First-principles data

compound; space group; case; functional; result
Si: the Si(001) surface with 1 C and 2 O added, structure cc2365; -; -; PBEsol; energy change from the start -0.11 eV
InGe2TaO8; C2/c; -; HSE; computed Eg^dir 5.10 eV
HfEuP2; R-3m, rhombohedral; -; r²SCAN; computed E_gap 0.00 eV
CdPd2Ca2; Immm, orthorhombic; (1 0 1) surface plane; r²SCAN; E_surf 0.94 J/m2